ordered Ba2.5Sr0.5LaIn4 in I4/mmm, tetragonal
functional: PET-OMat-S (machine-learned potential)
volume: 36 Å³ per atom

HfTi3MoC5 in R3m, rhombohedral
functional: PET-OMat-S (machine-learned potential)
volume: 11 Å³ per atom

Ti2Cu3Ag3 in Pmm2
functional: MACE-MPA-0 (machine-learned potential)
volume: 15 Å³ per atom

Hf2Ti2IrCu in P4/mmm, tetragonal, biaxially strained by -2.4% in the (001) plane
functional: r²SCAN+SOC
volume: 17 Å³ per atom

PbHg5S6 in P3m1, trigonal
functional: PET-OMat-S (machine-learned potential)
volume: 28 Å³ per atom

NiAs-type AlP in P63/mmc, -2.25% biaxial strain in the (11-20) plane
functional: DFT-PBEsol
volume: 15 Å³ per atom

TiZr5N5 in C2/m, monoclinic
functional: DFT-r2SCAN
volume: 13 Å³ per atom

Mo2As3 in C2/m, monoclinic
functional: DFT-PBEsol
volume: 17 Å³ per atom

ordered W0.25Mo0.75S0.25Se1.75 in Pm, monoclinic
functional: r²SCAN+D3(BJ)
volume: 20 Å³ per atom

Nb5As in Cmmm
functional: DFT-PBEsol
volume: 17 Å³ per atom

LaIr2Zn2 in I4/mmm
functional: DFT-PBEsol
volume: 18 Å³ per atom

Nb4Au3 in P6/mmm, hexagonal
functional: SOGGA
volume: 17 Å³ per atom